DFT results

Calculations on NbV₂In [P4/mmm, no. 123] with r2SCAN meta-GGA yield a plasma energy ħω_p of 2.22 eV, a square root of the mean-square Fermi velocity of 2.76 ×10⁵ m/s, a figure of merit ρ0λ of 30.3 ×10⁻¹⁶ Ω m², a lowest plasma frequency ωp of 1.47 eV, a largest intraband plasma frequency of 2.51 eV and a ρλ product along the best axis of 24.2 ×10⁻¹⁶ Ω m².
With r2SCAN meta-GGA, we obtain for Co₄RhIr [Immm, no. 71] a plasma energy ħω_p of 5.10 eV, a square root of the mean-square Fermi velocity of 4.89 ×10⁵ m/s, a figure of merit ρ0λ of 10.2 ×10⁻¹⁶ Ω m², a lowest plasma frequency ωp of 4.55 eV, a largest intraband plasma frequency of 5.93 eV and a ρλ product along the best axis of 8.34 ×10⁻¹⁶ Ω m².
With r2SCAN+rVV10, we obtain for Cs2CaCuBr5 [Cmc21] a principal EFG component Vzz at the Ca site of -1.34 ×10²¹ V/m², a Ca quadrupolar asymmetry parameter ηQ of 0.81, a Ca quadrupolar coupling magnitude of 1.32 MHz, a highest Ca NQR frequency of 0.263 MHz, a principal EFG component Vzz at the Cu site of 3.13 ×10²¹ V/m² and a Cu quadrupolar asymmetry parameter ηQ of 0.61.
Calculations on NaCa₂InF₈ [Pmmm, no. 47] with r2SCAN meta-GGA yield a Ca quadrupolar coupling magnitude of 1.30 MHz, a highest Ca NQR frequency of 0.273 MHz, a principal EFG component Vzz at the In site of 8.27 ×10²¹ V/m², an In quadrupolar asymmetry parameter ηQ of 0.49, an In quadrupolar coupling magnitude of 154 MHz and a highest In NQR frequency of 25.2 MHz.
Calculations on CuGa₂O₄ [P4₁22, no. 91] with r2SCAN meta-GGA yield an incompressibility of 195 GPa.
With r2SCAN meta-GGA, we obtain for Lu₄PuN₅ [I4/mmm, no. 139] a density of states at the Fermi level of 0.049 per eV per atom.
With r2SCAN meta-GGA, we obtain for Co₂NiInN [P4/mmm, no. 123] an average interband ε₂ between 800 and 2500 nm of 22.
With r2SCAN meta-GGA, we obtain for Co₃Be₂Si [P-3m1, no. 164] a reflectance at 450 nm of 43 %, a reflectance at 550 nm of 53 %, a reflectance at 633 nm of 52 % and a reflectance at 650 nm of 52 %.